Computed values

molybdenum(III) sulfide (P2<sub>1</sub>/m) by DFT-LDA => Mo spin moment 0.00 μB
Ir3Ge7-type trimolybdenum heptaantimonide by optB88-vdW => Mo spin moment 0.00 μB
GaMo4S8 (F-43m), on the r2SCAN structure by r²SCAN with its own U and V => Mo spin moment 0.37 μB
dimolybdenum nitride (I4<sub>1</sub>/amd) by PBE+D3 => Mo spin moment 0.00 μB
potassium red bronze (KMo<sub>3</sub>O<sub>9</sub>) by HSE06+D3 => Mo spin moment 0.00 μB
Mo<sub>5</sub>Ge<sub>3</sub> (molybdenum germanide) (P6<sub>3</sub>/mcm) by DFT (r2SCAN) => Mo spin moment 0.18 μB
MoOCl2 (C2/m) by RPBE (remark: it relaxed far from the starting structure) => Mo spin moment 0.00 μB
molybdenum(II) iodide (Cmce) by BEEF-vdW => Mo spin moment 0.00 μB
molybdenum(V) fluoride (C2/m) by r²SCAN+D3 (remark: D3 may have made this false) => Mo spin moment 0.47 μB
δ3-molybdenum mononitride by vdW-DF-cx => Mo spin moment 0.00 μB
MoBr3 (Pmmn) by rev-vdW-DF2 => Mo spin moment 1.50 μB
monoclinic molybdenum(IV) oxide (P2<sub>1</sub>/c) by r²SCAN0 => Mo spin moment 0.70 μB